- defect chalcopyrite In2ZnSe4, +1% biaxial strain in the (001) plane: PET-OMAD-S (machine-learned potential) strain energy per atom 0.753 meV atom⁻¹, mean in-plane stress (negative in compression) 0.454 GPa
- WGeSi in Cm, +2% biaxial strain in the (001) plane, other dimensions held: PET-OMat-S (machine-learned potential) strain energy per atom 15.30 meV atom⁻¹, mean in-plane stress (negative in compression) 8.011 GPa
- 2H-WSe2 in P63/mmc, -3.6% biaxial strain in the (0001) plane, other dimensions held: GFN1-xTB (tight binding) strain energy per atom 33.70 meV atom⁻¹, mean in-plane stress (negative in compression) -8.609 GPa
- MgCaAsI in Pmm2, +1% biaxial strain in the (001) plane: MACE-MPA-0 (machine-learned potential) strain energy per atom 0.717 meV atom⁻¹, mean in-plane stress (negative in compression) 0.307 GPa
- beta-Ge3N4 in P63/m, +2% biaxial strain in the (0001) plane, other dimensions held: PET-OMat-S (machine-learned potential) strain energy per atom 12.82 meV atom⁻¹, mean in-plane stress (negative in compression) 7.749 GPa
- kalsilite (AlKSiO4) in P6_3, -2% biaxial strain in the (0001) plane: PET-OMat-S (machine-learned potential) strain energy per atom 4.654 meV atom⁻¹, mean in-plane stress (negative in compression) -2.579 GPa
- Ti2KCP in P4mm, -1.5% biaxial strain in the (110) plane: PBEsol strain energy per atom 3.604 meV atom⁻¹, mean in-plane stress (negative in compression) -1.829 GPa
- Al3PAsSb in P3m1, +2.25% shear strain between [0001] and [11-20]: PBEsol strain energy per atom 1.194 meV atom⁻¹, shear stress 0.707 GPa
- Ru4GeSi3 in R3, +3% biaxial strain in the (11-20) plane: PET-OMat-S (machine-learned potential) strain energy per atom 24.55 meV atom⁻¹, mean in-plane stress (negative in compression) 9.273 GPa
- Ti2Mg3O7 in Cmc2_1, +2.4% biaxial strain in the (001) plane: rigid-ion Morse (force field) strain energy per atom 11.07 meV atom⁻¹, mean in-plane stress (negative in compression) 6.920 GPa
- Mn2La2O3Se2 in I4/mmm, -2% uniaxial strain along [100]: MACE-MPA-0 (machine-learned potential) strain energy per atom 2.806 meV atom⁻¹, tension-positive uniaxial stress -2.455 GPa
- Ti2HfSr3O9 in P4/mmm, -1.6% biaxial strain in the (110) plane: MACE-MPA-0+D3(BJ) (machine-learned potential) strain energy per atom 7.511 meV atom⁻¹, mean in-plane stress (negative in compression) -6.078 GPa